DFT results

When solid Hf2(C5H12N3)6Cl2 (C5H12N3 has SMILES CN(C)C(=[N-])N(C)C) (molecular crystal, space group P-1, 1 formula unit per primitive cell) is calculated with rev-vdW-DF2, the mean Hf-Cl bond length is 2.536 Å, the mean Hf-N bond length is 2.080 Å, the mean bridged Hf-Hf distance is 3.359 Å, the shortest intermolecular Cl-H contact is 2.61 Å, the shortest intermolecular N-H contact is 2.67 Å and the shortest intermolecular H-H contact is 2.24 Å.

We ran rev-vdW-DF2 on solid Hf(C5H5)(NMe2)2Cl (hypothetical P21/c molecular crystal with 4 formula units in the primitive cell, packing taken from the Ti analog) and found that its mean Hf-Cl bond length is 2.437 Å, its mean Hf-N bond length is 2.021 Å, its mean Hf-C bond length is 2.498 Å, its shortest intermolecular Cl-H contact is 2.63 Å, its shortest intermolecular H-H contact is 2.11 Å and its shortest intermolecular C-H contact is 2.71 Å.